## O on C's site with added H near the interface of nitrided SiO2 on the polar faces of 4H-SiC, interface 1, nitrided SiO₂ against the Si face ((0001)) of 4H-SiC, 3.3 Å into the 4H-SiC
r²SCAN results
remark: one site in one model; a metastable level in HSE06; the same calculation in HSE06 missed its lab check
defect level (+3/+2) above EV of 4H-SiC: 1.11 eV